HSE06@PBE gives MgCdZn2O4 (space group Cm) a theoretical band gap of 2.4 eV.
DFT-r2SCAN gives Cd₆SeSTe₄ (space group C222, #21) a formation energy of -0.6 eV per atom.
DFT (LDA) gives BaHI (space group P4/nmm, #129) (+1.12% [100]/[001] shear strain) a theoretical smallest direct gap of 2.209 eV.
DFT-PBEsol predicts that In2PbP2 (space group Cmcm) (+0.8% uniaxial strain along [100]) has a theoretical band gap of 0.0 eV.
bond-order (force field) predicts that Cd₃Se₂Te (space group P6₃mc, #186) has an energy relative to the P3m1 order with 33% unlike pairs of 0.003 meV/atom.
DFT-PBEsol gives SrSc₂SnO₆ (space group R32, #155) a density of 5.117 g/cm³, a mean distance to the nearest neighbour of 2.030 Å, a lattice constant a of 5.611 Å, a lattice constant c of 14.01 Å and a mean distance from the Sn site to its 3 nearest neighbours of 1.986 Å.
WC+SOC predicts that InS (space group Fm-3m) (at 1 GPa) has a density of states within about 0.2 eV of the Fermi level of 0.504 states/eV per atom.
DFT-HSE06 predicts that BVO₄ (space group I4̄, #82) has a theoretical band gap of 4.4 eV.
SevenNet-0 (machine-learned potential) predicts that Cu3Au-type MnPt₃ has a shear modulus (Hill average) of 42.59 GPa, a Young's modulus (Hill average) of 120.1 GPa, an elastic constant C11 of 265.2 GPa, an elastic constant C12 of 200.9 GPa, an elastic constant C44 of 51.44 GPa and a Poisson's ratio (Hill average) of 0.410.
DFT-PBEsol gives ordered InAs₀.₅Sb₀.₅ (space group P4̄m2, #115) (+3% isotropic strain within the (001) plane) (remark: doubtful) an energy relative to the unstrained cell of 9.950 meV/atom.
PET-MAD-S 1.6 (machine-learned potential) gives Ge₃P₄ (space group P31c, #159) (remark: without LO-TO splitting) a highest zone-center phonon of 405 cm⁻¹.
PBE+D3(BJ) predicts that ordered W₀.₅Mo₀.₅S₂ (space group Pmma, #51) has a volume of 17 Å³ per atom.